According to r2SCAN+rVV10, the reaction Ta-O + CH3OH → Ta-OCH3 + H-O of one molecule with one Ta-O bond in non-crystalline Ta₂O₅ (at one 2.11 Å bond picked as typical, with the attacked Ta bonded to 6 O, and the leaving O to 3 Ta at angles of 104° and 127° to the bond, with the molecule beside it, before it reacts) (remark: a learned potential made the glass; other bonds change too) has a Bader charge on Ta at the site of attack of 2.90 e, a net Bader charge on the departing O of -1.27 e, an AIM charge on the oxygen atom from the reactant molecule of -1.25 e and a Bader charge of the transferred hydrogen of 0.68 e.

According to r2SCAN+rVV10, the reaction Ta-N + NH3 → Ta-NH2 + H-N of one molecule with one Ta-N bond in amorphous Ta3N5 (at one 1.97 Å bond picked for a low transition state, with the attacked Ta bonded to 5 N, and the leaving N to 3 Ta at angles of 100° and 135° to the bond, at the transition state) (remark: a learned potential made the glass; other bonds change too; the attacked bond doesn't fully break) has a Bader charge on Ta at the site of attack of 2.59 e, a net Bader charge on the departing N of -1.56 e, an AIM charge on the nitrogen atom from the reactant molecule of -1.34 e and a Bader charge of the transferred hydrogen of 0.49 e.